DFT results

AlSBr (P3m1, #156) was studied in evGW0@PBEsol, where its calculated band gap equals 4.74 eV.

zinc-blende BeTe (uniaxial [110] strain of +2.4%) was studied in LDA, where its mean electron effective mass equals 0.35 m_e.

AuTlBr$_{4}$ (C2/m, #12) was studied in r2SCAN+rVV10, where its formation energy equals -0.67 eV/atom.

TaRh2Al5 (I4/mmm) (at 6 GPa) was studied in PBEsol+DMFT, where its largest lasting moment of a d shell in the paramagnet equals 0.033 μB, its largest instantaneous moment of a d shell equals 1.092 μB and its mass enhancement of the quasiparticles equals 1.041.

CsKTi$_{2}$O$_{12}$I$_{2}$ (C2, #5) (biaxially strained by +2.4% in the (001) plane, cell otherwise fixed) was studied in GW (G0W0@PBE), where its calculated smallest direct gap equals 4.179 eV.

AgCu2Bi4 (R-3m) (at 1.5 GPa) was studied in r2SCAN, where its density of states within about 0.2 eV of the Fermi level equals 0.433 states/eV per atom.

Within PBEsol, Ag2HgGeSOTe2 (P1) (+0.5% biaxial strain in the (001) plane) is found to have an energy relative to the unstrained cell of 0.125 meV/atom and a mean in-plane stress, positive in tension of 0.206 GPa.

Mg$_{2}$InSbO$_{6}$ (R3, #146) (uniaxial [0001] strain of +1%) was studied in PBEsol, where its onset of strong absorption (10 per μm) equals 3.417 eV, its reflectance at 589 nm equals 13.55 %, its refractive index at 589 nm equals 2.165, its extinction coefficient at 589 nm equals 0.000, its refractive index at 193 nm equals 1.995 and its extinction coefficient at 193 nm equals 0.728.